Computed values

Cs2TeBrClF4 (P-1) by r²SCAN => ρ 3.83 g cm⁻³, atomization energy per atom 3.32 eV/atom